PET-OMAD-S (machine-learned potential) gives Nb3AsP2 (C2) a frequency of the lowest Γ-point optical mode (negative values denote imaginary frequencies) of 117.7 cm⁻¹.

DFT (PBE) gives ScBN2 (Pmmn) a ρ of 3.552 g/cm3, a nearest-neighbor distance averaged over all atoms of 1.660 Å, a cell length a of 2.844 Å, a b lattice parameter of 4.801 Å, a lattice parameter c of 5.738 Å and an avg. NN distance at the Sc site (3 neighbors) of 2.061 Å.

DFT (PBEsol) predicts that SrCd4S5 (R-3m) (at 6 GPa) has an average volume per atom of 19.6 Å³/atom.

PBE+D3(BJ) gives BiSbSeTe2 (C2/m) ((100)-plane biaxial strain: +3%) an average volume per atom of 31.4 Å³/atom.

DFT (PBE) gives GaAl2P3 (P3m1) (remark: doubtful: it includes the strain energy of another functional's geometry) a formation enthalpy of -0.55 eV per atom.

DFT (PBEsol) predicts that Ag6SiCrO8 (R3) (keeping the Ag6SiMoO8 lattice) (remark: doubtful) has a calculated band gap of 0.90 eV.

DFT (PBE) predicts that Na4TeO5 (P-1) (at p = 4 GPa) (remark: doubtful) has a hole effective mass mh* harmonically averaged over directions of 6.748 m0.

DFT (PBE) predicts that ordered ZnS0.5Se0.5 (P6_3mc) has an average volume per atom of 21.9 Å³/atom.